Task: estimate the transition-state theory on r2SCAN+rVV10 result for the reaction N-H* + Ru(acac)3 → N-Ru(acac)2* + Hacac (Ru(acac)3 = tris(acetylacetonato)ruthenium) on amorphous Si3N4 with 4.3 NH2 and 4.3 NH per nm² (2.33 nm² cell, gas at 10 Pa) (remark: this method missed its lab check on sticking probabilities; its edge-sharing tetrahedra may be unusually reactive; one patch of a glass that a learned potential made; the slab has a lower form).
Answer: lg(r_net / s⁻¹) per site, competing pathways excluded, T = 150 °C -10.1, lg(r_net / s⁻¹) per site, competing pathways excluded, T = 250 °C -8.9, lg(r_net / s⁻¹) per site, competing pathways excluded, T = 350 °C -8.1 and lg(r_net / s⁻¹) per site, competing pathways excluded, T = 450 °C -7.4

Q: What does transition-state theory on r2SCAN+rVV10 give for the reaction MoOCl4 → MoOCl4* (with its Mo=O added across a bond of the surface's Si, which opens) on α-cristobalite SiO2(101) with 4.9 Si-H per nm² (1.63 nm² cell, gas at 10 Pa) (remark: this method missed its lab check on sticking probabilities; the product can fall back, so it assumes a further step that takes 1 s; with estimated vibrations)?
A: The lg(r_net / s⁻¹) per site, competing pathways excluded, T = 150 °C is -20.2, the lg(r_net / s⁻¹) per site, competing pathways excluded, T = 250 °C is -19.0, the lg(r_net / s⁻¹) per site, competing pathways excluded, T = 350 °C is -18.1 and the lg(r_net / s⁻¹) per site, competing pathways excluded, T = 450 °C is -17.5.

Task: estimate the transition-state theory on rev-vdW-DF2//r2SCAN+rVV10 result for the reaction Ru(dmbd)(CO)3 → Ru(dmbd)(CO)2* + CO* (Ru(dmbd)(CO)3 = tricarbonyl(2,3-dimethylbutadiene)ruthenium) at a full inhibitor layer of ethanol (bound by EtOH → C2H5O* + ½ H2; 5.7 per nm²), less one molecule per cell, on clean (0001) surface of ruthenium (surface cell area 1.57 nm², p = 10 Pa) (remark: not checked against measurements; from a constrained structure, not a true saddle; the inhibitors move aside, over an unknown barrier; the rate leaves out the wait in a deeper state, so may be far too fast; the top may be a constrained point on the way into the layer; with estimated vibrations).
Answer: lg(r_net / s⁻¹) per site, competing pathways excluded, T = 150 °C -20.3, lg(r_net / s⁻¹) per site, competing pathways excluded, T = 250 °C -16.9 and lg(r_net / s⁻¹) per site, competing pathways excluded, T = 350 °C -14.5